First-principles data

crystal; space group; system; theory; remark; result
Zr2S2SeTe; Pm, no. 6; fixed Mo2S2SeTe cell; PBE+D3(BJ); -; electronic DOS in a window of about ±0.4 eV centered on the Fermi energy 0.624 states/eV per atom
L12 CuNi3; -; under 4 GPa pressure; LDA (VWN); doubtful; magnetization M 0.31 μB/atom
NaAuClI; Pmm2; -; PBE+D3(BJ); -; V/N 26.7 A^3/atom
wurtzite SnC; P6_3mc, no. 186; biaxially strained by +1.5% in the (0001) plane; GGA-PBE; -; lowest optical phonon frequency at Γ (imaginary shown as negative) 98.62 cm-1
Ga2AlP3; P3m1, no. 156; -; HSE06@PBE; -; calculated direct gap E_g,dir 2.950 eV
Al4NPAs2; Cm, no. 8; -; GGA-PBEsol; doubtful: it includes the strain energy of another functional's geometry; enthalpy of formation -0.58 eV per atom
Ni3Cu3Al2; P-4m2, no. 115; biaxially strained by -1% in the (110) plane; PET-OMat-S (machine-learned potential); -; "elastic strain energy 1.946 meV atom⁻¹; average in-plane stress (tensile positive) -2.670 GPa"
Ga2AlNAs2; P3m1, no. 156; -; PET-MAD-S 1.6 (machine-learned potential); without LO-TO splitting; ω_max(Γ) 575 cm-1